amorphous Ga-Zn-O with Ga:Zn = 2:1, O atom (bonded to 3 Ga; 3.11 Å from the defect) at an O vacancy (charge +2; the missing O was bonded to 2 Ga and 1 Zn; nearest metals Zn at 2.4 Å, Ga at 2.5 Å, Ga at 2.8 Å, Ga at 2.9 Å and Zn at 3.3 Å) / LAK on r2SCAN geometries (remark: such values missed their lab check; a learned potential made the glass; the sign means little, as η is near 1) / ¹⁷O NMR quadrupolar coupling parameter C_Q: 3.88 MHz
amorphous Ga-Zn-O with Ga:Zn = 5:1, O atom (bonded to 3 Ga; 3.08 Å from the defect) at interstitial H (charge +1; as a hydroxyl; nearest metals Ga at 2.4 Å, Ga at 2.4 Å, Ga at 2.8 Å, Zn at 2.9 Å and Ga at 3.0 Å) / HSE06 on r2SCAN geometries (remark: such values missed their lab check; a learned potential made the glass) / ¹⁷O NMR quadrupolar coupling parameter C_Q: 5.92 MHz
a-InGaZnO (In:Ga:Zn = 1:4:1), O atom (bonded to 3 Ga; 3.80 Å from the defect) at an O vacancy holding one H (charge +1; as H on metal; the missing O was bonded to 1 In and 2 Ga; nearest metals Ga at 1.8 Å, Ga at 1.9 Å, In at 2.4 Å, Ga at 3.2 Å and Ga at 3.5 Å) / LAK on r2SCAN geometries (remark: such values missed their lab check; a learned potential made the glass) / ¹⁷O NMR quadrupolar coupling parameter C_Q: 5.53 MHz